[PBE] FePd (R-3m): crystallographic density D_x = 9.677 g cm⁻³, mean nearest-neighbour (NN) spacing = 2.681 Å, lattice parameter a = 2.720 Å, cell parameter along the c axis = 13.04 Å, mean bond length between the Fe site and its 12 nearest neighbours = 2.700 Å
[PBE+U] K2GdNb5O15 (No. 65): calculated band gap on the k-point mesh, which may exceed the true gap (0 if below 0.1 eV) = 1.62 eV
[GW (G0W0@PBE)] ScYAl2N4 (Pm), on the lattice of ScInAl2N4: calculated direct gap E_g,dir = 3.860 eV
[optB86b-vdW] Fe3Co2Pt (P-3m1): calculated band gap = 0.0 eV
[LDA] RuNbO4 (No. 65), under uniaxial strain of +3.6% in the [100] direction: V/N = 11 Å³ per atom
[PBE] BiSbO2Te2 (No. 65), pressurized to 1.5 GPa: V/N = 24 Å³ per atom
[r2SCAN+rVV10] TiNbN2 (No. 187): near-Fermi-level density of states (DOS, window half-width ≈ 0.2 eV) = 0.467 states/eV per atom, Fermi-surface average of v_F = 3.590 10⁵ m/s
[LDA] HfO2 (No. 137): calculated band gap = 4.5 eV [expt.: HfO2 (phase not stated): band gap 5.5 eV]
[HSE06] LiLaRu2O6 (P4/mmm): max. atomic spin moment m_s = 1.390 Bohr magnetons
[PBEsol] Ba2TiTaO6 (No. 123), -1% (001) biaxial strain: V/N = 13 Å³ per atom
[PET-OMAD-S (machine-learned potential)] ordered Ta0.5Nb0.5SSe (No. 156) (remark: doubtful: it includes the strain energy of another functional's geometry): heat of formation = -1.0 eV/atom
[PBEsol] SiAl2 (No. 139) (remark: doubtful): Fermi-surface average of v_F = 12.49 10⁵ m/s